bare α-quartz SiO2(0001), closed by siloxane bridges, etch step (*O)3SiF + HF(g) → (*O)2SiF2 + *OH (HF breaking the Si-O back bond; once the site has reacted with 1 HF), 1.44 nm² cell
functional: r2SCAN+rVV10
remark: this method missed its lab check on barriers
energy barrier from the adsorbed reactants to the transition state: 1.16 eV
transition-state energy relative to the separated reactants: 0.82 eV
activation energy of the reverse reaction: 0.69 eV

(2×1) Ge(100) with one hydrogen atom chemisorbed on each atom of the surface dimers, etch step (*Ge)2(*GeH)GeH + H2O(g) → (*Ge)2GeH(OH) + *GeH2 (H2O breaking the Ge-Ge dimer bond), A_cell = 1.28 nm²
functional: HSE06-D3(BJ)//r2SCAN+rVV10 with a ωB97M-V cluster correction
remark: r2SCAN+rVV10 missed its lab check on barriers
energy barrier from the adsorbed reactants to the transition state: 1.49 eV
overall energy barrier (largest rise from any state to a later one): 1.49 eV

(2×1) dimer reconstruction of silicon (100) bearing one chemisorbed hydrogen atom on each dimer atom, reaction Si-H* + SiH3(NiPr2) → Si-NiPr2* + SiH4 (ligand's swap with surface hydrogen), A_cell = 1.18 nm²
functional: RPBE//r2SCAN+rVV10
remark: not checked against measurements; a higher saddle may lie on the way
Ea (from the adsorbed state): 2.65 eV
transition-state energy relative to the separated reactants: 2.99 eV
reverse barrier from the adsorbed products: 1.36 eV
overall Ea (max. rise from any state to a later state, incl. desorption): 2.99 eV